Au5Zn (space group P-62m)
functional: AM05
DOS within ~0.2 eV of E_F: 0.270 states/eV per atom

ordered Al0.25Ga0.75As0.25Sb0.75 (space group P3m1, trigonal)
functional: optB88-vdW
DOS within ~0.2 eV of E_F: 0.034 states/eV per atom

Fe2Si (space group P-3m1), -0.8% uniaxial strain along [0001]
functional: LDA+SOC
DOS within ~0.2 eV of E_F: 0.687 states/eV per atom
maximum local spin moment: 2.381 μ_B
maximum absolute local orbital moment: 0.048 μ_B

HfSn2 (space group Cmcm), +4.5% shear strain between [001] and [010]
functional: r2SCAN-L
DOS within ~0.2 eV of E_F: 0.370 states/eV per atom
strain energy: 6.868 meV atom⁻¹
shear stress component: 1.967 GPa